Simulation summary

F-terminated Si(111) (one F per top-layer Si atom), Cl atom (in Cl3Zr; bonded to Zr; one of 3 alike) of reacted ZrCl4 (split into Cl3FZr (with F from the slab, on F) and Cl (on Si)), surface concentration Γ = 0.87 nm⁻²
functional: r²SCAN ΔSCF on r²SCAN+rVV10 geometries
remark: its lab check passed, but had no case like this; an idealized termination; other products may be lower
Cl 2p3/2 BE (vs. E_vac of the adsorbate-free surface, one-point calibration to experiment): 205.04 eV